{"compound": "As4 Ca5 P4", "space_group": "C2/m", "method": "r2SCAN+rVV10", "B0 [GPa]": 53}
{"compound": "MgCu4Sn-type YMgNi4", "method": "r2SCAN", "B0 [GPa]": 134}
{"compound": "W5N6", "space_group": "P63/mcm", "method": "r2SCAN+rVV10", "B0 [GPa]": 360}
{"compound": "Ag1 Ba2 In1 O4", "space_group": "P4/mmm", "method": "r2SCAN", "B0 [GPa]": 88}
{"compound": "InSbS3", "space_group": "Pnma", "method": "r2SCAN+rVV10", "B0 [GPa]": 36}
{"compound": "Si3 Y2", "space_group": "Imm2", "method": "r2SCAN", "B0 [GPa]": 82}
{"compound": "Au2Sb3", "space_group": "P63/mmc", "method": "r2SCAN+D4", "B0 [GPa]": 82}
{"compound": "As1 In4 P3", "space_group": "I-42m", "method": "r2SCAN", "B0 [GPa]": 66}
{"compound": "Ge1 Sc4 Se3", "space_group": "I4/mmm", "method": "r2SCAN", "B0 [GPa]": 85}
{"compound": "Ga1 Li1 Zn3", "space_group": "Cmcm", "method": "r2SCAN", "B0 [GPa]": 64}
{"compound": "Cu1 Rb3 Te2", "space_group": "R-3c", "method": "r2SCAN+rVV10", "B0 [GPa]": 15}
{"compound": "O4 Sn1 V1", "space_group": "Cmmm", "method": "r2SCAN+U", "B0 [GPa]": 234}
{"compound": "Al1 Cu1 Mg2 Se4", "space_group": "Pmn21", "method": "r2SCAN", "B0 [GPa]": 58}
{"compound": "B2 Fe1 W2", "space_group": "Immm", "method": "r2SCAN", "B0 [GPa]": 318}
{"compound": "Bi1 Cs1 Pd1", "space_group": "P21/m", "method": "r2SCAN+rVV10", "B0 [GPa]": 20}
{"compound": "Al6 Cr1", "space_group": "Cmcm", "method": "r2SCAN", "B0 [GPa]": 92}
{"compound": "Hf3 N4 Sr1", "space_group": "R-3m", "method": "r2SCAN", "B0 [GPa]": 214}
{"compound": "Ag1 Cr2 Se4", "space_group": "Fd-3m", "method": "r2SCAN", "B0 [GPa]": 72}
{"compound": "Ag2 Ga1 In1 Te4", "space_group": "I-4", "method": "r2SCAN", "B0 [GPa]": 44}
{"compound": "NaP2", "space_group": "C2/m", "method": "r2SCAN", "B0 [GPa]": 37}
{"compound": "Mg1 O6 Pt1 Sm2", "space_group": "P21/c", "method": "r2SCAN", "B0 [GPa]": 176}
{"compound": "Fe3Si", "space_group": "Pm-3n", "method": "r2SCAN", "B0 [GPa]": 178}
{"compound": "lithium yttrium borate", "space_group": "P21/c", "method": "r2SCAN", "B0 [GPa]": 84}
{"compound": "Gd3 O6 Y1", "space_group": "R-3", "method": "r2SCAN", "B0 [GPa]": 142}